Calculated properties

PBE+D3(BJ) gives a freestanding sheet of InGaSeTe (P3m1) (2 layers) (remark: doubtful) an ionization potential (IP) of 5.37 eV.

DFT (r2SCAN) predicts that a neutral Rh-on-Sc antisite in B2 ScRh (Pm-3m) (32-atom cell) (remark: doubtful: the moment doesn't fit the electron count, so bands are partly filled on this k-mesh) has a M$_{tot}$ per cell of 1.822 μB and a largest on-site spin moment of 0.637 μB.

MACE-MPA-0 (machine-learned potential) predicts that the (10-11) surface plane of Ag$_4$Al (R-3m) (10.0 Å film) has a γ$_{surf}$ of 0.80 J m-2.

DFT (LDA) predicts that Br substituting for S (site 2 of 3) in NbMoS3Se (P3m1) (1 in 12) (remark: doubtful: it includes the strain energy of another functional's geometry) has a substitutional energy of 0.35 eV.

DFT-PBEsol predicts that the (001) surface plane of ordered Hf$_{0.5}$Ti$_{0.5}$O$_2$ (C2/m) (21.6 Å film) has a mean nearest-neighbour (NN) spacing of 1.927 angstrom, an extent of the slab's atomic coordinates along the surface normal of 21.61 angstrom and a separation of the closest pair of atoms of 1.819 angstrom.

r2SCAN+rVV10 gives a two-dimensional crystal of palladium titanium molybdenum sulfide PdTiMoS6 (Cm, monoclinic) (1-layer-thick film) a cleavage energy E$_{cl}$ of 0.42 J m-2.

DFT-PBEsol gives the (010) surface of WHfO4 (Pmmm) (10.3 Å film) an electronic DOS in a window of about ±0.2 eV centered on the Fermi energy of 0.351 states/eV per atom.

DFT-PBEsol predicts that ScIn3O6 (Pc) (remark: doubtful: it includes the strain energy of another functional's geometry) has an In$_2$O$_3$–Sc$_2$O$_3$ mixing energy (Pbcn endmembers as reference) of 13.45 meV atom⁻¹.